Computed values

HSE gives Mg₂In₃CrS₈ (space group R3̄m, rhombohedral) a calculated minimum direct energy gap of 2.60 eV.